| formula | symmetry | case | theory | remark | mean density of states in a window of roughly ±0.4 eV centred on EF [states/eV per atom] |
|---|---|---|---|---|---|
| rhombohedral SrPd2Bi | #166 | - | MS1 | doubtful | 0.462 |
| tetragonal SrPtAl6 | #123 | - | DFT (r2SCAN) | - | 0.276 |
| trigonal VMoC | #156 | Re_Mo defect, 25% Re doping | SOGGA11 | - | 0.531 |
| orthorhombic Ru3CoRh2Al6 | #65 | neutral V_Ru defect (site 1 of 2), 36-atom simulation cell | HISS | - | 0.209 |
| NiPtAl | Pnma | - | hybrid DFT (HSE06) | - | 0.354 |
| hexagonal Hf4ZnGeC2 | #187 | Ta_Hf defect (site 2 of 2), 1 in every 16 substituted | DFT (PBEsol) | - | 0.401 |
| monoclinic ZrPt2Se3Te3 | #8 | - | rev-vdW-DF2 | - | 0.321 |
| hexagonal Ba2AuCuAs2 | #187 | Cd_Cu defect, 1 in every 4 substituted | hybrid DFT (HSE06) | - | 0.266 |